* aqueous-phase reaction of NH2O⁻ with SiH(OH)2-SiH3 (Si cluster model) that breaks the Si-Si bond, 3 added explicit waters, c(etchant) = 1 mol/L, along the associative path: PBE0-D3(BJ)/SMD//B3LYP-D4 (remark: this method missed its lab check; the change with temperature is unreliable) log₁₀(k_TST/s⁻¹) per bond (80 °C, [etchant] = 1 M) 6.7
* inward diffusion of P at the stepped Ir(211) surface, 1.4 P atoms/nm², from its most stable site up to 2.15 Å deep to that 2.15 to 4.3 Å deep: BEEF-vdW on rescaled rev-vdW-DF2 geometries (remark: not checked against measurements; a host atom moved far off its site; metastable, as a structure with a displaced host atom lies lower; the saddle leads to a state with a displaced host atom; not the effective barrier, as the route passes a lower minimum that would trap the atom) energy of the saddle point relative to the starting site, without zero-point energy 2.64 eV
* NH3 on Se's site in free-standing monolayer 2H-WSe2: r2SCAN+rVV10 (remark: the same atoms are lower as another defect; such values missed their lab check) (+/0) donor level above the valence band 0.37 eV, (+/0) donor level below the conduction band 1.33 eV, vacuum-aligned ε(+1/0) -4.97 eV, (0/−) acceptor level above the valence band 1.70 eV, (0/−) acceptor level below the conduction band 0.00 eV, vacuum-aligned ε(0/-1) -3.65 eV
* monoclinic HfO2 in P21/c, Tc on Hf's site, charge +1, spin 1, about C1 symmetry, nucleus: O with 1 Tc at 1.97 Å and 2 Hf at 2.11 to 2.15 Å, 1.97 Å from the atom with the most spin: HSE06 smallest-magnitude principal value of the ¹⁷O hyperfine tensor 0.07 MHz, oxygen-17 hyperfine interaction tensor eigenvalue with the middle absolute value 8.70 MHz, ¹⁷O principal hyperfine coupling constant (largest in magnitude) -15.4 MHz, core-polarization contribution to the ¹⁷O isotropic hyperfine coupling constant 6.42 MHz
* clean In0.5Ga0.5As(110) slab, surface Ga atom (bonded to 3 As, and to O of the adsorbate; 0.6 Å below the adsorbate-free surface's top heavy atom) beside intact adsorbed MoO2Cl2, surface coverage 0.69 nm⁻²: PBEsol ΔSCF on r2SCAN+rVV10 geometries (remark: its lab check passed, but had no case like this; the alloy is an ordered stand-in) Ga 2p3/2 core-level shift with respect to the substrate line -0.02 eV
* a bilayer of GaSe-type GaInS2 (S-Ga-In-S from the bottom) on GaSe sliding from AbbA BaaB to AbbA CbbC stacking, sites lettered from the bottom, anions in capitals, strained to a common lattice: r2SCAN+rVV10 (remark: not checked against measurements) interlayer binding energy (in AbbA BaaB stacking) 14.92 meV/Å², sliding barrier out of AbbA BaaB stacking 15.34 meV per unit cell, sliding barrier per area (out of AbbA BaaB stacking) 1.273 meV/Å², interlayer sliding barrier from the AbbA CbbC stacking 14.02 meV per unit cell
* orthorhombic titanium monosilicide in Pnma, #62, Cr diffusion by exchange with a vacancy, substituting for Ti, with an Ti vacancy partner, cell setting b < c < a: r2SCAN (remark: not checked against measurements) binding energy of the solute–vacancy pair (positive values mean binding) 0.23 eV
* interstitial oxygen just below the Si/Ti-terminated (0001) surface of Ti5Si3, O in its lowest-energy position at depths up to 2.15 Å, 2.1 atoms nm⁻²: BEEF-vdW on rescaled rev-vdW-DF2 geometries (remark: the same calculation in rev-vdW-DF2 missed its lab check on pure metals) absorption energy (O referenced to gas-phase H2O − H2, negative = exothermic) -3.15 eV, energy relative to the adsorbed state O* -0.17 eV